Computed values

We ran r2SCAN meta-GGA on PdCuAu2 (Fm-3m) and found that its electrons per atom (filled shells, Pd 4d) is 9.5, its band centre from the Fermi level (filled shells, Pd 4d) is -2.46 eV, its electrons per atom (filled shells, Cu 3d) is 9.8, its band centre from the Fermi level (filled shells, Cu 3d) is -2.25 eV, its electrons per atom (filled shells, Au 5d) is 9.8 and its band centre from the Fermi level (filled shells, Au 5d) is -4.28 eV.
We ran r²SCAN+rVV10 shifted to the HSE06 gap on Ga5AuTe8 (P-42m, no. 111) and found that its refractive index at long wavelengths is 3.26, its electronic permittivity is 10.6, its refractive index at 589 nm is 3.62, its birefringence at long wavelengths is 0.072, its birefringence at 589 nm is 0.528 and its onset of direct absorption at 1 per μm is 1.13 eV.
When AlCuNd (P-62m, no. 189) is calculated with r2SCAN meta-GGA, the states at the Fermi level is 0.63 per eV per atom.
When Al3Ni2Ce (P6/mmm, no. 191) is calculated with r2SCAN meta-GGA, the unscreened plasma energy of free electrons is 3.43 eV, the least unscreened plasma energy over polarisations is 3.10 eV, the lowest plasmon is 15.54 eV, the plasmonic quality −ε1/ε2 at 633 nm is 0.01, the sunlight absorbed by an opaque piece is 44 % and the daylight through a 10 nm film is 33 %.
When PtCu2Br5 (P1, no. 1) is calculated with r²SCAN+rVV10, the hole mass (at 16° from a) is 0.98 m_e, the hole mass (at 23° from b) is 8.0 m_e and the hole mass (at 21° from the normal to the ab plane) is 13 m_e.
When CuTlBr5 (C2/c, no. 15) is calculated with r²SCAN+U+rVV10, the energy of formation is -0.43 eV per atom.
When La2Sb (I4/mmm, no. 139) is calculated with r²SCAN+rVV10, the states at the Fermi level per eV per atom of its element (La 5d) is 1.10, the states at the Fermi level per eV per atom of its element (La 4f) is 0.096, the states at the Fermi level per eV per atom of its element (Sb 5s) is 0.008 and the states at the Fermi level per eV per atom of its element (Sb 5p) is 0.083.
We ran r²SCAN with spin–orbit coupling on NHS2O4Cl2 (P21/c, no. 14) and found that its r2SCAN gap with the coupling is 4.77 eV.